Computed values

With DFT-PBEsol, we obtain for AuCu3Sn4 (space group Pmma, orthorhombic) (+1% biaxial strain in the (001) plane) a volume of 19.7 Å³ per atom.